Computed values

clean (2 × 1) Si(001) surface, band of the rock of CH3 bonded to Si (mixed with the wag of SiH2 bonded to C and Ge; 2 modes per cell) at the reacting site after the step SiH3CH3(g) → SiH2CH3* + H* (at the two atoms of one dimer (bare Si and bare Ge)), 2.4 nm² cell by GGA-PBEsol (remark: not checked against measurements; the product may have lower forms) -> infrared intensity (per cell, field normal to the surface) 110 km/mol